We ran r²SCAN+rVV10//rev-vdW-DF2 on CNH2(ads) → NH2(ads) + C(ads) on Rh(111) (remark: not checked against measurements; the slab's lower magnetic state isn't used) and found that its reaction energy (each species adsorbed separately) is 0.15 eV.

When the reaction PhSH → S* + C6H5* + H* (in which further bonds part too; PhSH = benzenethiol) on bare Mo(110) surface (1.12 nm² surface unit cell) is calculated with RPBE//r²SCAN+rVV10 (remark: not checked against measurements; other bonds change too), the reaction energy (from the separated reactants to the adsorbed products) is -3.94 eV.

When the reaction Si-C + HF → Si-F + H-C of one molecule with one Si-C bond in amorphous SiBCN with 8% H (modelled as Si28B24N54C8H10) (at one 2.01 Å bond picked as typical, with the attacked Si bonded to 2 N and 2 C, and the leaving C to 4 Si at angles of 91°, 115° and 117° to the bond) is calculated with PBE0-D3(BJ) on r²SCAN+rVV10 geometries (remark: the same calculation in r2SCAN+rVV10 missed its lab check on reaction energies; the glass is a bond-switching model; this glass's gap and easiest reactions may be those of defects; the molecule splits at another bond first), the reaction energy (from the free gas and the empty glass, negative if favourable) is 0.46 eV.

When the reaction O-H* + Mo(NtBu)2(NMe2)2 → O-Mo(NtBu)2(NMe2)* + HNMe2 (first ligand exchange) on hydroxylated α-Al2O3(0001), with 15.3 bridging OH per nm² (1.37 nm² cell) is calculated with HSE06-D3(BJ)//r²SCAN+rVV10 (remark: not checked against measurements; other bonds change too), the reaction energy (from the separated reactants to the separated products) is -1.72 eV and the reaction energy (from the separated reactants to the adsorbed products, before desorption) is -0.76 eV.

When the reaction Pt(CH3)3(Cp)* → Pt(cyclo[CCHCHCHCH])(CH3)3* + H* on Si-terminated PtSi(011) (axes b < a < c) is calculated with r²SCAN+rVV10//rev-vdW-DF2 (remark: this method puts whole depositions too far uphill), the reaction energy (each species adsorbed separately) is -1.93 eV.

When the reaction O-H* + BuCN → O-(BuCN·H)* (BuCN = pentanenitrile) on amorphous HfO2 film surface with an areal OH density of 6.7/nm² (1.19 nm² surface unit cell) is calculated with r²SCAN+rVV10 (remark: not checked against measurements; one patch of a glass that a learned potential made), the reaction energy (from the separated reactants to the adsorbed products) is -1.27 eV.

We ran optB88-vdW//rev-vdW-DF2 on breakdown of Al(CH3)3 already adsorbed on tungsten (110) into Al(CH3)2* and CH3* (remark: this method puts whole depositions too far uphill) and found that its reaction energy (each species adsorbed separately) is -0.60 eV.

When the reaction Si-O + H2O → Si-OH + H-O of one molecule with one Si-O bond in amorphous SiOₓ with x = 1.5 (modelled as Si44O66) (mean over 3 typical bonds) is calculated with r²SCAN on r²SCAN+rVV10 geometries (remark: the same calculation in r2SCAN+rVV10 missed its lab check on reaction energies; the glass is a bond-switching model; at some sites the attacked bond doesn't fully break), the reaction energy (from the free gas and the empty glass, negative if favourable) is 0.67 eV.